We ran r²SCAN+rVV10 on SbSeY2 [Pmmn, #59] and found that its Fermi-level DOS projected onto Y 4d orbitals (per eV per Y atom) is 0.54, its Fermi-level DOS projected onto Sb 5s orbitals (per eV per Sb atom) is 0.004, its Fermi-level DOS projected onto Sb 5p orbitals (per eV per Sb atom) is 0.095 and its Fermi-level DOS projected onto Se 4p orbitals (per eV per Se atom) is 0.054.